{"compound": "InCo₄Mn", "space_group": "F-43m, cubic", "system": "neutral vacant In site (Va_In), simulation box of 24 atoms", "method": "DFT-PBEsol", "remark": "doubtful", "net spin magnetisation per cell [μ_B]": 37.91}